Computed values

Q: What does AM05 give for Al$_{4}$AsSb$_{3}$ in P3m1, no. 156 (+1.5% uniaxial strain along [0001])?
A: The calculated lowest direct bandgap is 0.264 eV.

Task: estimate the r²SCAN50+SOC result for KNa$_{2}$AuSe$_{2}$ in Pnnm, no. 58.
Answer: calculated lowest direct bandgap 5.876 eV

Task: estimate the HSE06+D3(BJ) result for AgCdI$_{3}$ in C2/m, no. 12.
Answer: calculated lowest direct bandgap 2.813 eV

Task: estimate the HSE06 result for Cd$_{3}$Hg$_{2}$Se$_{5}$ in R3m, no. 160 (+0.5% biaxial strain in the (10-10) plane).
Answer: calculated lowest direct bandgap 0.641 eV

Task: estimate the HSE06+D3(BJ) result for β-oxalic acid (C$_{2}$H$_{2}$O$_{4}$) (at 3 GPa).
Answer: calculated lowest direct bandgap 5.186 eV

Task: estimate the HSEsol result for Sr4AsBiO in I4mm (on the lattice of Sr4SbBiO).
Answer: calculated lowest direct bandgap 1.506 eV

Task: estimate the HSE06+D3(BJ) result for GaSCl in R3m, no. 160 (on the lattice of AlSCl).
Answer: calculated lowest direct bandgap 4.032 eV

Q: What does rSCAN give for ScGaAlN$_{3}$ in I4mm, no. 107 (at 2.5 GPa)?
A: The calculated lowest direct bandgap is 1.224 eV.

Q: What does DD-r²SCANH+SOC give for Au$_{2}$BrI in P-42$_{1}$m, no. 113 (-0.5% uniaxial strain along [110])?
A: The calculated lowest direct bandgap is 2.745 eV.

Task: estimate the HSE06 result for InGaAl3As5 in R3m (keeping the InGaAl3P5 lattice).
Answer: calculated lowest direct bandgap 1.761 eV

Task: estimate the PBE0-1/3 result for Ge$_{5}$SnS$_{5}$Te in P3m1, no. 156 (-1.2% biaxial strain in the (0001) plane) (remark: doubtful: the k-points may have missed a band edge, or a crossing of bands).
Answer: calculated lowest direct bandgap 2.148 eV

Task: estimate the GW (G₀W₀@r²SCAN) result for BeZnCd$_{4}$Se$_{6}$ in Cm, no. 8.
Answer: calculated lowest direct bandgap 2.171 eV